Computed values

Zr3Al3C5(0001) [P63/mmc]/SrIn2O4(100) [Pnma] stack by r2SCAN+rVV10 => shortest interatomic distance across the interface 1.81 angstrom, interface dipole -0.54 eV
Imma Zn2SnO4(101) [spinel (111)] on I41/amd YVO4(110) by r2SCAN+rVV10 with HSE06 band edges => E_v(film) - E_v(substrate) 2.32 eV, E_c(film) - E_c(substrate) 0.68 eV
Pbcn W2C(010) on P63/mmc LiNbO2(0001) by r2SCAN+rVV10 (remark: this method failed a lab check: work of separation) => interface separation energy 1.21 J/m^2
PbTiO3(110) [Pm-3m]/Ca3SiO(100) [Pnma] by r2SCAN+rVV10 with HSE06 band edges => E_v(film) - E_v(substrate) -2.89 eV, E_c(film) - E_c(substrate) -0.74 eV
TaB2/AlGaSb2(001) Schottky junction by r²SCAN => specific interface energy γ_i 1.42 J/m^2
P63/mmc Ti2AlN(0001) on R-3m CaCN2(01-12) by r2SCAN+rVV10 (remark: this method failed a lab check: work of separation) => interface separation energy 1.53 J/m^2
C49-TiSi2/Si(001) Schottky junction, with segregated Mg by r²SCAN => specific interface energy γ_i 1.58 J/m^2
Cu(001) on YF3(111) (β-YF3 structure) by r2SCAN+rVV10 => separation between the metal and substrate slabs 2.00 angstrom
Sb(01-12) contact to 1L TiS3 by r2SCAN+rVV10 with HSE06 band edges (remark: this method failed a lab check: a barrier's change between two contacts, against spectra) => n-type SBH 0.288 eV, p-type SBH 0.827 eV
Y/O-terminated diamond(111) Schottky junction by r²SCAN => specific interface energy γ_i -6.74 J/m^2
BiVO4(010) [Pbcn]/La2SiO5(100) [P21/c] by r2SCAN+rVV10 with HSE06 band edges => E_v(film) - E_v(substrate) -0.27 eV, E_c(film) - E_c(substrate) -2.96 eV
crystalline NbZrC2 on an amorphous HfO2 substrate by r2SCAN with HSE06 band edges (remark: a learned potential made the glass; doubtful) => p-type SBH 3.889 eV